First-principles data

With HSEsol, we obtain for hexagonal lithium antimonide [P6_3/mmc] a calculated widest gap near the Fermi level of 0.867 eV and a calculated gap between filled and empty levels of 0.867 eV. As measured, Li3Sb (P63/mmc) has a band gap of 1.0 eV (α, Na3As type, thermal gap, approximate).
With PET-MAD-S 1.6 (machine-learned potential), we obtain for monoclinic Au2Ge3K6Si5 [Pm] a bulk modulus of 23 GPa.